## TaZrCGe in P-6m2
MACE-MPA-0 (machine-learned potential) results
softest optical mode frequency at q = 0 (negative if unstable): 61.43 cm-1

## zinc monoxide (ZnO) in P3m1, +2.4% biaxial strain parallel to (0001)
HSE06 results
softest optical mode frequency at q = 0 (negative if unstable): 63.46 cm-1

## In$_{2}$Ga$_{4}$PAs$_{5}$ in Pmm2, uniaxial strain ε = -3.6% along [001]
SevenNet-l3i5+D3(BJ) (machine-learned potential) results
softest optical mode frequency at q = 0 (negative if unstable): 48.96 cm-1

## Bi3O4I in P4/mmm
BEEF-vdW results
softest optical mode frequency at q = 0 (negative if unstable): 45.52 cm-1

## SrSeS in Cmcm
LDA results
softest optical mode frequency at q = 0 (negative if unstable): -46.80 cm-1

## Ti$_{2}$IrAl$_{5}$ in C222
PBEsol results
softest optical mode frequency at q = 0 (negative if unstable): 96.76 cm-1
EPC constant λ: 0.562
electron mean free path at 300 K: 3.603 nm

## ZrCoAs in F$\bar{4}$3m, +1.2% biaxial strain parallel to (001)
r2SCAN results
softest optical mode frequency at q = 0 (negative if unstable): 205.9 cm-1
mean phonon thermal conductivity κ$_{ph}$ at a temperature of 300 K: 19.57 W m⁻¹ K⁻¹
lattice contribution to the thermal conductivity normal to the c axis at 300 K: 19.22 W m⁻¹ K⁻¹
c-axis lattice thermal conductivity at 300 K: 20.25 W m⁻¹ K⁻¹
orientation-averaged phonon thermal conductivity at 300 K for isotopically pure material: 20.25 W m⁻¹ K⁻¹

## Ba2NiGe in R3m
PBEsol results
softest optical mode frequency at q = 0 (negative if unstable): 58.30 cm-1
phonon resistivity ρ$_{ph}$ perpendicular to c at T = 300 K: 54.28 micro-ohm cm
c-axis resistivity due to electron-phonon scattering at 300 K: 106.2 micro-ohm cm
EPC constant λ: 0.403

## LaRhAs in I4$_{1}$md, -0.75% biaxial strain parallel to (001)
r2SCAN results
softest optical mode frequency at q = 0 (negative if unstable): 66.34 cm-1

## Al$_{2}$WO$_{6}$ in P$\bar{3}$1m, 2.5 GPa
PBEsol results
softest optical mode frequency at q = 0 (negative if unstable): 261.4 cm-1
mean phonon thermal conductivity κ$_{ph}$ at a temperature of 300 K: 25.37 W m⁻¹ K⁻¹
lattice contribution to the thermal conductivity normal to the c axis at 300 K: 23.92 W m⁻¹ K⁻¹
c-axis lattice thermal conductivity at 300 K: 28.26 W m⁻¹ K⁻¹
orientation-averaged phonon thermal conductivity at 300 K for isotopically pure material: 25.66 W m⁻¹ K⁻¹

## Al$_{3}$BN$_{3}$P in P3m1
PBEsol results
softest optical mode frequency at q = 0 (negative if unstable): 134.4 cm-1
mean phonon thermal conductivity κ$_{ph}$ at a temperature of 300 K: 196.0 W m⁻¹ K⁻¹
lattice contribution to the thermal conductivity normal to the c axis at 300 K: 230.9 W m⁻¹ K⁻¹
c-axis lattice thermal conductivity at 300 K: 126.1 W m⁻¹ K⁻¹
orientation-averaged phonon thermal conductivity at 300 K for isotopically pure material: 198.3 W m⁻¹ K⁻¹

## LaMoN$_{3}$ in Pmc2$_{1}$, uniaxial strain ε = -0.8% along [010]
r2SCAN results
softest optical mode frequency at q = 0 (negative if unstable): 20.14 cm-1
ε$_{∞}$ (isotropic average): 11.33
direction-averaged n(0): 3.366